formula, symmetry, case, theory, work function [eV], measured
TiSnTe4, Imma, "(110) surface, 5.7 Å film", PBE, 4.87, -
α-MoSi2, I4/mmm, "(110) surface, 11.3 Å film", PBEsol, 4.24, MoSi2 (I4/mmm): work function = 4.73 eV
C1b MnPtSb(110), -, 4.4 Å film, r²SCAN, 4.49, -
InSb, -, "film, in (100) orientation,, about 8 Å thick, with P for the outermost Sb", PBEsol, 4.51, -